Calculated properties

When a Nb dopant on a Mo site (site 2 of 4) in Mo$_3$Ta$_2$ in P4/mmm (8.33% Nb) is calculated with rMS-RPBEl, the density of states within about 0.4 eV of the Fermi level is 0.678 states/eV per atom. We ran DFT (r2SCAN) on Ti4CrCN4 in R3m and found that its density of states within about 0.4 eV of the Fermi level is 0.322 states/eV per atom, its spin polarisation near the Fermi level is -2.54 % and its largest spin moment on one atom is 2.453 μB. When a vanadium dopant on a Mo site in FeGaMo in P$\bar{6}$2m (1 in 9) is calculated with rev-vdW-DF2 (remark: doubtful: the average over energy may be far from the value at the Fermi level itself, and can even change the other way), the density of states within about 0.4 eV of the Fermi level is 0.577 states/eV per atom. When neutral antisite Ir on the Ta sublattice in Ir$_2$LaTa$_2$ in I4/mmm (25-atom cell) is calculated with hybrid DFT (HSE06), the density of states within about 0.4 eV of the Fermi level is 0.542 states/eV per atom. We ran mBEEF on GaMgPd$_2$ in P4/mmm and found that its density of states within about 0.4 eV of the Fermi level is 0.391 states/eV per atom. When Mo substituting for Hf in Ba2YHfO6 in Fm-3m (1 in 4) is calculated with DFT (PBEsol), the density of states within about 0.4 eV of the Fermi level is 0.605 states/eV per atom, the spin polarisation near the Fermi level is -12.82 %, the net spin moment of the cell is 1.307 μB and the largest spin moment on one atom is 0.090 μB. We ran r²SCAN+D3(BJ) on a neutral P-on-Zr antisite (site 3 of 3) in Zr5P2Se4 in C2/m (33-atom cell) and found that its density of states within about 0.4 eV of the Fermi level is 0.328 states/eV per atom. When YPt2Al3 in P6/mmm is calculated with HISS, the density of states within about 0.4 eV of the Fermi level is 0.296 states/eV per atom. We ran r²SCAN+SOC on a Mo dopant on an Ir site in A15 IrTi$_3$ (1 in 8) and found that its density of states within about 0.4 eV of the Fermi level is 1.267 states/eV per atom. When neutral interstitial Sb in AsCrSb$_4$Zr$_{10}$ in C2 (32-atom cell) is calculated with hybrid DFT (HSE06), the density of states within about 0.4 eV of the Fermi level is 0.551 states/eV per atom. When Ge substituting for As (next to 1 Al and 3 Ga) in Ga5AlN3As3 in P31m (1 in 9) is calculated with DFT (PBEsol), the density of states within about 0.4 eV of the Fermi level is 0.168 states/eV per atom. When a neutral vacancy on the Cu sublattice in Cu$_2$HfPd$_5$ in C2/m (32-atom cell) is calculated with r²SCAN+SOC, the density of states within about 0.4 eV of the Fermi level is 0.262 states/eV per atom. When neutral interstitial Ti in PdTi$_5$ in P4/mmm (24-atom cell) is calculated with DFT (r2SCAN), the density of states within about 0.4 eV of the Fermi level is 1.037 states/eV per atom. When an Al dopant on a vanadium site in Co$_3$V in Pm$\bar{3}$m (1 in 8) is calculated with optB86b-vdW, the density of states within about 0.4 eV of the Fermi level is 1.113 states/eV per atom. When AuPd$_8$Y$_3$ in Cm is calculated with r²SCAN+D3(BJ)+SOC, the density of states within about 0.4 eV of the Fermi level is 0.451 states/eV per atom. When a Hf dopant on a Sr site in CoGa$_5$Sr in P4/mmm (1 in 4) is calculated with hybrid DFT (HSE06), the density of states within about 0.4 eV of the Fermi level is 0.267 states/eV per atom.